Simulation summary

Within r2SCAN meta-GGA, MgZn2O3 (magnesium zinc oxide) [#44] (gap: name QSGW with the vertex gap 4.802 direct_gap 4.802, wavelength: 222) is found to have an α at λ = 222 nm of 14.38 per μm and a computed Kane parameter E_p for the transition across the lowest direct bandgap of 1.70 eV.